Computed values

| Formula | Space group | Theory | Result | expt. |
|---|---|---|---|---|
| rocksalt strontium oxide | Fm$\bar{3}$m | GGA-PBE | elastic constant C44 54.26 GPa | C44 56 GPa |
| orthorhombic VTiO$_4$ | Cmmm | SevenNet-0 (machine-learned potential) | volume 10.5 Å³/atom | - |